Crystal, Symmetry, System, Theory, Remark, Result, measured
MgCdGe2P4, I-4, -, PET-OMAD-S (machine-learned potential), -, volume 22.0 Å^3/atom, -
CsScS2, R-3m, -, DD-RSH-CAM, -, calculated Eg 3.14 eV, -
RbCsGaF5, Pmmm, -, r2SCAN+D4, -, electron band mass 0.56 mₑ, -
Zr2Mo2C3, R-3m, -, DFT (PBEsol), without LO-TO splitting, top zone-centre optical mode 651 cm⁻¹, -
Ga7As6Sb, R3m, -, r2SCAN meta-GGA, -, lowest optical phonon frequency at Γ (imaginary shown as negative) 33.61 cm⁻¹; directionally averaged lattice thermal conductivity κL at room temperature 25.52 W/m-K; κ_lat ⊥ c at room temperature 28.74 W/m-K; c-axis lattice thermal conductivity at room temperature 19.08 W/m-K; average lattice thermal conductivity of the isotopically pure crystal at room temperature 26.07 W/m-K, -
Sn2SiGe2, Imm2, -, r2SCAN+rVV10, -, "near-Fermi-level density of states (DOS, window half-width ≈ 0.4 eV) 0.071 states/eV per atom; ΔE_mix vs. Imm2 Sn2Si3 and Imm2 Sn2Ge3 0.738 meV/atom", -
Cd2Zn3S3Se2, Imm2, +1% biaxial strain in the (010) plane, DFT (PBEsol), -, E_strain 1.575 meV/atom; average of the two in-plane principal stresses (tension taken as positive) 1.117 GPa, -
K4Cu4SeS3, Imm2, "+2.4% biaxial strain in the (010) plane, other dimensions held", PET-OMAD-S+D3(BJ) (machine-learned potential), without LO-TO splitting, top zone-centre optical mode 298 cm⁻¹, -
HRhS2, Pmn21, -, r2SCAN meta-GGA, doubtful: it includes the strain energy of another functional's geometry, E_f -0.45 eV atom⁻¹, -
AuSnAs, P3m1, -, SevenNet-l3i5 (machine-learned potential), -, C44 27.89 GPa; Poisson's ratio νH in the Hill approximation 0.379; polycrystalline longitudinal elastic wave velocity vl 3.105 km s⁻¹; polycrystalline transverse sound velocity 1.371 km s⁻¹; Debye temperature (elastic) 161.7 K, -
AgInTe2, I-42d, -1.6% biaxial strain in the (100) plane, M11, -, calculated Eg 5.06 eV, unstrained AgInTe2 (I-42d): band gap 1.0 eV
AgGeP, R3m, -, r2SCAN meta-GGA, -, calculated Eg 0.00 eV, -
Ga4Te3Se3, P1, at 4 GPa, DFT (PBEsol), doubtful, "relative permittivity εr (electronic contribution, averaged over directions) 11.22; isotropically averaged refractive index n(λ → ∞) 3.350", -
ScPt2Zn3, P6/mmm, -, DFT (PBEsol), -, "near-Fermi-level density of states (DOS, window half-width ≈ 0.2 eV) 0.547 states/eV per atom; GH 56.07 GPa; aggregate Young's modulus Y (VRH) 149.4 GPa; C11 209.8 GPa; C12 111.5 GPa; C13 103.8 GPa", -
NiAl2, Fm-3m, -, HISS, doubtful, "near-Fermi-level density of states (DOS, window half-width ≈ 0.4 eV) 0.280 states/eV per atom", -
CdZnGeO4, Imma, -, DFT (PBEsol), doubtful: two programs disagree under PBEsol, harmonic mean of the directional hole effective masses 1.470 mₑ, -